Simulation summary

CaLaPdZn2 in Imm2, +1.2% biaxial strain in the (100) plane | DFT-r2SCAN | cell volume per atom 22.8 Å³ per atom